Computed values

formula	symmetry	case	functional	density of states within about 0.2 eV of the Fermi level [states/eV per atom]
Ca₄Sr₃	I4/mmm, no. 139	(101) slab, 9.0 Å thick layer	DFT (PBEsol)	1.485
ZnAg₂Ca₃	Cmmm, no. 65	-	DFT-LDA	0.792